{"compound": "Ti2ZrMoC4", "space_group": "R3m", "system": "neutral C vacancy (next to 3 Mo and 3 Zr), 32-atom cell, from the pure elements", "method": "MACE-MPA-0 (machine-learned potential)", "E_form [eV]": -0.3}
{"compound": "Au2 Pt1 Zn1", "space_group": "I-4m2, No. 119", "system": "neutral Pt_Au (site 2 of 2), relative to the pure elements, supercell of 32 atoms", "method": "DFT (PBEsol)", "E_form [eV]": 0.0}
{"compound": "Ge1 N2 Sc3", "space_group": "P63/mmc, No. 194", "system": "neutral V_Sc (3-fold site), relative to the pure elements, supercell of 36 atoms", "method": "MS-B86bl", "remark": "doubtful: it includes the strain energy of another functional's geometry", "E_form [eV]": 3.9}
{"compound": "Ca1 Cd1 Pd1", "space_group": "Pnma, No. 62", "system": "neutral Ca_Cd, relative to the pure elements, supercell of 24 atoms", "method": "DFT-LDA", "remark": "doubtful: it includes the strain energy of another functional's geometry", "E_form [eV]": -0.1}
{"compound": "As2 Pd8 Pt1", "space_group": "P-1, No. 2", "system": "neutral V_Pd (next to 2 As), relative to the pure elements, supercell of 33 atoms", "method": "SOGGA", "remark": "doubtful: it includes the strain energy of another functional's geometry", "E_form [eV]": 1.4}
{"compound": "Re1 S1 Se1", "space_group": "I-4m2, No. 119", "system": "neutral H_i, relative to the pure elements, supercell of 24 atoms", "method": "DFT (PBEsol)", "E_form [eV]": 1.1}
{"compound": "Ni1 Pt1 V6", "space_group": "Pm-3, No. 200", "system": "neutral Vac_Pt, relative to the pure elements, supercell of 32 atoms", "method": "vdW-DF2", "remark": "doubtful: it includes the strain energy of another functional's geometry", "E_form [eV]": 3.0}
{"compound": "Al2 Cu2 Ni1 Pt1 Ti2", "space_group": "P-4m2, No. 115", "system": "neutral Ti_Ni, relative to the pure elements, supercell of 32 atoms", "method": "DFT (PBEsol)", "E_form [eV]": 2.0}
{"compound": "Ba1 P1 Pd1", "space_group": "P213, No. 198", "system": "neutral Pd_P, relative to the pure elements, supercell of 24 atoms", "method": "DFT (PBEsol)", "E_form [eV]": 2.1}
{"compound": "Al1 Ba4 Zn1", "space_group": "P4/mmm, No. 123", "system": "neutral Al_Zn, relative to the pure elements, supercell of 24 atoms", "method": "r2SCAN meta-GGA", "E_form [eV]": 0.0}
{"compound": "Ti2Pt3Pd3", "space_group": "P63/mmc", "system": "neutral Pd-on-Ti antisite (site 1 of 2), 48-atom cell, from the pure elements", "method": "DFT (PBEsol)", "E_form [eV]": 3.3}
{"compound": "Rh4 Si3 Sr1", "space_group": "P4/mmm, No. 123", "system": "neutral Si_Rh, relative to the pure elements, supercell of 32 atoms", "method": "r2SCAN meta-GGA", "E_form [eV]": 1.6}
{"compound": "Ag2 Mg4 Pd1", "space_group": "R-3m, No. 166", "system": "neutral Mg_Pd, relative to the pure elements, supercell of 28 atoms", "method": "DFT (PBEsol)", "E_form [eV]": 1.5}
{"compound": "Al1 Ba2 Mg3", "space_group": "R-3m, No. 166", "system": "neutral Mg_Ba, relative to the pure elements, supercell of 24 atoms", "method": "AM05", "remark": "doubtful: it includes the strain energy of another functional's geometry", "E_form [eV]": 1.0}
{"compound": "Ga1 Rh1 V6", "space_group": "Pm-3, No. 200", "system": "neutral Vac_Rh, relative to the pure elements, supercell of 32 atoms", "method": "BLYP", "remark": "doubtful: it includes the strain energy of another functional's geometry", "E_form [eV]": 3.6}
{"compound": "Mo3 S3 Se5 W1", "space_group": "Cm, No. 8", "system": "neutral S_Mo (next to 2 S and 4 Se), relative to the pure elements, supercell of 24 atoms", "method": "r2SCAN+D3(BJ)", "E_form [eV]": 5.6}
{"compound": "Al6 Ti7", "space_group": "R-3m, No. 166", "system": "neutral Ti_Al, 52-site supercell, μ_Al at the Al-rich limit", "method": "HSE06 hybrid DFT", "remark": "doubtful: it includes the strain energy of another functional's geometry", "E_form [eV]": 2.2}
{"compound": "Hf1 Si2 Ta2 W1", "space_group": "Fmm2, No. 42", "system": "neutral Si_Ta, relative to the pure elements, supercell of 36 atoms", "method": "HSE06 hybrid DFT", "remark": "doubtful: it includes the strain energy of another functional's geometry", "E_form [eV]": 2.2}
{"compound": "Co3 Mn4 Ni1", "space_group": "P4/mmm, No. 123", "system": "neutral Ni_Mn (next to 4 Co and 4 Ni), relative to the pure elements, supercell of 32 atoms", "method": "DFT (PBEsol)", "E_form [eV]": 0.2}
{"compound": "Sn3GeO8", "space_group": "Pmmm", "system": "neutral Sn vacancy (site 1 of 3), 24-atom cell, from the pure elements", "method": "SCAN", "remark": "doubtful: it includes the strain energy of another functional's geometry", "E_form [eV]": 12.9}
{"compound": "Au1 Ga1 Sr1 Zn2", "space_group": "I4mm, No. 107", "system": "neutral V_Zn, relative to the pure elements, supercell of 25 atoms", "method": "HSE06 hybrid DFT", "remark": "doubtful: it includes the strain energy of another functional's geometry", "E_form [eV]": 0.8}
{"compound": "P4 Pa3", "space_group": "I-43d, No. 220", "system": "neutral V_Pa, 28-site supercell, μ_Pa at the Pa-rich limit", "method": "DFT (PBEsol)", "E_form [eV]": 4.3}
{"compound": "As3 Ga6 In1 Sb4", "space_group": "Imm2, No. 44", "system": "neutral V_Ga (site 4 of 6), relative to the pure elements, supercell of 28 atoms", "method": "DFT (PBEsol)", "E_form [eV]": 3.1}
{"compound": "As6 In8 P1 Sb1", "space_group": "Cm, No. 8", "system": "neutral V_In (site 3 of 8), relative to the pure elements, supercell of 32 atoms", "method": "r2SCAN meta-GGA", "remark": "doubtful", "E_form [eV]": 3.8}
{"compound": "Mg2 Pd5 Y1", "space_group": "I4/mmm, No. 139", "system": "neutral V_Pd (next to 4 Mg, 6 Pd and 2 Y), relative to the pure elements, supercell of 32 atoms", "method": "DFT (PBEsol)", "E_form [eV]": 1.7}
{"compound": "Ag6 Ca5 Sr1", "space_group": "P2/m, No. 10", "system": "neutral V_Ca (site 2 of 3), relative to the pure elements, supercell of 24 atoms", "method": "r2SCAN+rVV10+SOC", "remark": "doubtful: it includes the strain energy of another functional's geometry", "E_form [eV]": 0.9}
{"compound": "Ga2 In2 Se1 Te3", "space_group": "P3m1, No. 156", "system": "neutral In_Ga (next to 1 In and 3 Se), relative to the pure elements, supercell of 32 atoms", "method": "r2SCAN+D3(BJ)", "E_form [eV]": -0.3}
{"compound": "Br6 K1 Na1 Te1", "space_group": "P312, No. 149", "system": "neutral Br_i, relative to the pure elements, supercell of 27 atoms", "method": "r2SCAN meta-GGA", "E_form [eV]": 0.6}
{"compound": "AuSn3Te4", "space_group": "R3m", "system": "neutral Te vacancy (site 3 of 4), 32-atom cell, from the pure elements", "method": "r2SCAN+SOC", "remark": "doubtful: it includes the strain energy of another functional's geometry", "E_form [eV]": 1.3}
{"compound": "Ba2 Ga3 In1", "space_group": "Fmmm, No. 69", "system": "neutral In_Ga (site 1 of 2), relative to the pure elements, supercell of 24 atoms", "method": "optB88-vdW", "remark": "doubtful: it includes the strain energy of another functional's geometry", "E_form [eV]": 0.3}
{"compound": "Ru1 Si1 Ta1", "space_group": "Pnma, No. 62", "system": "neutral Ru_Ta, relative to the pure elements, supercell of 24 atoms", "method": "r2SCAN meta-GGA", "E_form [eV]": 0.8}
{"compound": "Fe1 Mn2 Ni6 Pd3", "space_group": "Amm2, No. 38", "system": "neutral Mn_Pd (next to 2 Fe, 2 Mn, 6 Ni and 2 Pd), relative to the pure elements, supercell of 24 atoms", "method": "r2SCAN meta-GGA", "E_form [eV]": 0.1}